Computed values

Within ωB97M-V//ωB97X-D3(BJ), removal of one neutral CO fragment from the free RuF2(CO)2⁻ ion to leave RuF2(CO)⁻ (remark: not checked against measurements) is found to have a dissociation energy at 0 K of 1.64 eV.
the gas-phase dissociation AcOMe⁺ → CH3CO⁺ + OCH3 (parent molecule: methyl acetate) was studied in ωB97M-V//ωB97X-D3(BJ) (remark: not checked against measurements), where its dissociation energy at 0 K equals 1.06 eV.